Calculated properties

## CaCdSn (P-62m)
DFT-LDA results
mean density of states in a window of roughly ±0.2 eV centred on EF: 0.133 states/eV per atom

## ordered Zr0.5Ti0.5Se2 (P-4m2)
DFT (PBEsol) results
remark: doubtful
mean density of states in a window of roughly ±0.2 eV centred on EF: 0.128 states/eV per atom

## ordered Sn0.125Si0.875 (R3), on the lattice of GeSi7
DFT-LDA results
mean density of states in a window of roughly ±0.2 eV centred on EF: 0.124 states/eV per atom

## SnB2CGe (Ima2), at 9 GPa
vdW-DF-cx results
mean density of states in a window of roughly ±0.2 eV centred on EF: 0.170 states/eV per atom

## HfNb2N3 (I4/mmm)
WC results
mean density of states in a window of roughly ±0.2 eV centred on EF: 0.367 states/eV per atom

## YSi2 (P6/mmm)
DFT (PBEsol) results
mean density of states in a window of roughly ±0.2 eV centred on EF: 0.579 states/eV per atom
Fermi-surface average of vF: 6.994 10⁵ m/s

## ordered ScGe0.5Si0.5 (Amm2), +1% biaxial strain in the (001) plane
DFT (PBEsol) results
mean density of states in a window of roughly ±0.2 eV centred on EF: 0.513 states/eV per atom
Fermi-surface average of vF: 4.385 10⁵ m/s
total energy per atom referenced to zero strain: 2.705 meV per atom
average of the two in-plane principal stresses (tension taken as positive): 2.490 GPa

## Ag3CuIn2Sn2 (Pm), +2.4% biaxial strain in the (100) plane
DFT (PBE) results
mean density of states in a window of roughly ±0.2 eV centred on EF: 0.391 states/eV per atom
average of the two in-plane principal stresses (tension taken as positive): 1.257 GPa

## WTiO4 (Cmmm)
DFT-LDA results
mean density of states in a window of roughly ±0.2 eV centred on EF: 0.614 states/eV per atom

## TaC (P6_3/mmc)
DFT (PBE) results
mean density of states in a window of roughly ±0.2 eV centred on EF: 0.420 states/eV per atom
Fermi-surface average of vF: 4.692 10⁵ m/s

## VPtTe4 (P2/m)
LDA (VWN) results
mean density of states in a window of roughly ±0.2 eV centred on EF: 0.652 states/eV per atom
near-EF spin polarization: 47.80 %
highest spin moment of any atom: 1.477 μ_B

## LiCdPtSn (F-43m)
WC+SOC results
mean density of states in a window of roughly ±0.2 eV centred on EF: 0.247 states/eV per atom
Fermi-surface average of vF: 9.863 10⁵ m/s

## PtCuGa6 (P-6m2)
DFT-LDA results
remark: doubtful
mean density of states in a window of roughly ±0.2 eV centred on EF: 0.395 states/eV per atom

## Pt3Fe (Pm-3m), on the lattice of Ni3Fe
SCAN results
mean density of states in a window of roughly ±0.2 eV centred on EF: 0.830 states/eV per atom
highest spin moment of any atom: 3.088 μ_B
experimental value: unstrained Pt3Fe (Cu3Au type, Pm-3m): ordered moment = 3.3 μB (for Fe, 0 K, saturation moment)

## Cu
LDA+SOC results
mean density of states in a window of roughly ±0.2 eV centred on EF: 0.292 states/eV per atom
Fermi-surface average of vF: 11.12 10⁵ m/s

## PbTaGe2 (Pmm2)
DFT (PBE) results
remark: doubtful
mean density of states in a window of roughly ±0.2 eV centred on EF: 0.400 states/eV per atom